DFT results

crystal & space group & system & theory & result \\
\hline
ordered In$_{0.625}$Ga$_{0.375}$Se$_{0.875}$S$_{0.125}$ & P3m1, No. 156 & +1.6% equibiaxial strain in (0001) & evGW@r2SCAN & computed band-gap energy 1.37 eV \\
PbCd3S3Se & R3m & - & DFT-PBEsol & formation energy per atom -0.51 eV atom⁻¹ \\
Ca$_2$AsH & P4/nmm, No. 129 & - & DFT-PBEsol & static dielectric constant 19.8 \\
ordered Mg$_{0.5}$Cd$_{0.25}$Zn$_{0.25}$S & P3m1, No. 156 & P3m1 configuration, 30% heteroatomic pairs & DFT-r2SCAN & relative energy taking the P3m1 atomic ordering with 20% unlike-species pairs as zero 1.234 meV per atom \\